With DFT (r2SCAN), we obtain for PdAg6Au [P-6m2] a palladium electric field gradient (Vzz) of 0.11 ×10²¹ V/m², a magnitude of the Pd quadrupole coupling constant of 1.78 MHz, a highest Pd NQR frequency of 0.534 MHz, a gold electric field gradient (Vzz) of 1.99 ×10²¹ V/m² and an electric field gradient asymmetry η at the gold nucleus of 0.00.